First-principles data

CsRbH4P2O8 (Pm) by r2SCAN+D4 -> ΔHf -2.0 eV atom⁻¹
InAlSbBi (R3m), neutral In antisite on the Sb site (InSb), supercell size: 28 atoms, reference: pure elements by r²SCAN (remark: doubtful: it includes the strain energy of another functional's geometry) -> defect formation energy 1.7 eV
InGa2AlP4 (Cm), (010) surface, 9.8 Å film by r²SCAN -> electron affinity (EA) 3.8 eV
Sn3PtS7Se (R3m), neutral Pt antisite on the Sn site (PtSn), 24 atoms/cell by GGA-PBEsol -> calculated largest energy gap near the Fermi level 0.723 eV, calculated energy gap between occupied and unoccupied states 0.723 eV